{"compound": "MoS4Zr", "space_group": "No. 187", "system": "neutral S-on-Mo antisite defect, 54 atoms per supercell", "method": "PBE+D3(BJ)", "average DOS within approximately ±0.4 eV of the Fermi level [states/eV per atom]": 0.301}
{"compound": "O4TiV", "space_group": "No. 65", "method": "LDA", "average DOS within approximately ±0.4 eV of the Fermi level [states/eV per atom]": 0.456, "spin polarization P close to the Fermi level [%]": 69.38, "max. atomic spin moment ms [μ_B]": 0.673}